## Mg2ZnBi2 [Ibam]
r²SCAN+rVV10 results
mean imaginary dielectric constant ε₂ due to interband transitions at wavelengths of 800 to 2500 nm: 12

## SrRu2Sn2B [P4/mmm]
r2SCAN meta-GGA results
mean imaginary dielectric constant ε₂ due to interband transitions at wavelengths of 800 to 2500 nm: 18

## Zr3NiRhAuZn3 [P-6]
r2SCAN meta-GGA results
mean imaginary dielectric constant ε₂ due to interband transitions at wavelengths of 800 to 2500 nm: 35

## La5Co2B6 [R-3m]
r2SCAN meta-GGA results
mean imaginary dielectric constant ε₂ due to interband transitions at wavelengths of 800 to 2500 nm: 24

## LaCu2As2 [P4/nmm]
r2SCAN meta-GGA results
mean imaginary dielectric constant ε₂ due to interband transitions at wavelengths of 800 to 2500 nm: 15

## SrCu9Si4 [I4/mcm]
r2SCAN meta-GGA results
mean imaginary dielectric constant ε₂ due to interband transitions at wavelengths of 800 to 2500 nm: 40

## YSc2AgO [P4/mmm]
r2SCAN meta-GGA results
mean imaginary dielectric constant ε₂ due to interband transitions at wavelengths of 800 to 2500 nm: 24

## Ta3C2 [R-3c]
r2SCAN meta-GGA results
mean imaginary dielectric constant ε₂ due to interband transitions at wavelengths of 800 to 2500 nm: 25

## LaZn2Al2 [I4/mmm]
r2SCAN meta-GGA results
mean imaginary dielectric constant ε₂ due to interband transitions at wavelengths of 800 to 2500 nm: 23

## Mg2Ir3Al9 [Cmcm]
r2SCAN meta-GGA results
mean imaginary dielectric constant ε₂ due to interband transitions at wavelengths of 800 to 2500 nm: 36

## Sr3Cu4Sb4 [Immm]
r2SCAN meta-GGA results
mean imaginary dielectric constant ε₂ due to interband transitions at wavelengths of 800 to 2500 nm: 6.5

## PdCu2Au [I4/mmm]
r2SCAN meta-GGA results
mean imaginary dielectric constant ε₂ due to interband transitions at wavelengths of 800 to 2500 nm: 16

## MnPd6Ge [P4/mmm]
r2SCAN meta-GGA results
mean imaginary dielectric constant ε₂ due to interband transitions at wavelengths of 800 to 2500 nm: 41

## La3Ge5 [P-62c]
r2SCAN meta-GGA results
mean imaginary dielectric constant ε₂ due to interband transitions at wavelengths of 800 to 2500 nm: 28

## Hf3Mn2Rh [P4/mmm]
r2SCAN meta-GGA results
mean imaginary dielectric constant ε₂ due to interband transitions at wavelengths of 800 to 2500 nm: 32

## Ag6ZnIn [P4/mmm]
r2SCAN meta-GGA results
mean imaginary dielectric constant ε₂ due to interband transitions at wavelengths of 800 to 2500 nm: 22